r2SCAN meta-GGA run on LaCo₆Si₄ [P6̄m2, no. 187] finished: D_calc = 7.23 g/cm3, energy relative to competing phases = 44 meV per atom, cohesive energy E_c = 5.07 eV atom⁻¹, density of states at the Fermi energy = 0.39 per eV per atom
r²SCAN+rVV10 run on LuBeGe [P6̄m2, no. 187] finished: D_calc = 8.53 g/cm3, energy relative to competing phases = -76 meV per atom, cohesive energy E_c = 4.89 eV atom⁻¹, density of states at the Fermi energy = 0.32 per eV per atom